We ran r2SCAN+rVV10 on BaRh (Cmcm, No. 63) and found that its modulus of rigidity (G) is 14 GPa and its E is 38 GPa.